DFT results

Crystal & System & Functional & Aluminum-27 nuclear quadrupole coupling eQV_zz/h [MHz] & Voronoi spin population of the atom [electrons] \\
\hline
wurtzite AlN & gold atom occupying an aluminum lattice site (AuAl), charge -1, spin 1/2, about C3v symmetry, nucleus: Al with 4 N at 1.89 to 1.91 Å, 4.96 Å from the atom with the most spin & DD-PBE0 on HSE06 geometries & 1.56 & 0.006 \\
corundum (Al$_{2}$O$_{3}$) & zinc atom occupying an aluminum lattice site neighboring copper at an interstitial site (Zn$_\text{Al}$–Cu$_\text{i}$), charge +1, spin 1/2, about C1 symmetry, nucleus: Al with 6 O at 1.83 to 1.97 Å and 1 Cu at 2.28 Å, 2.28 Å from the atom with the most spin & r2SCAN on HSE06 geometries & -2.04 & -0.003 \\